crystal  symmetry  case  method  calculated VBM–CBM gap [eV]
In5Ga3Se8  P3m1  +2% uniaxial strain along [11-20]  HSE06@PBE  0.95
LaAlTeSe  Pm  -  Hartree-Fock  5.35
Ni3AgSn3  Cm  fixed Ni3CuSn3 cell  HSE06  0.00
Hf2PtSe6  R-3  -  evGW0@r2SCAN  1.73